{"compound": "Li3Pt3Ca5Sr", "space_group": "Cm, #8", "method": "DFT (r2SCAN)", "average distance between Sr and its 6 nearest neighbours [angstrom]": 3.201, "average distance between Ca and its 6 nearest neighbours [angstrom]": 3.073}